Calculated properties

- ordered Sn<sub>0.25</sub>Ge<sub>0.75</sub>C [R-3m]: DFT (PBE) volume 13.8 Å³ per atom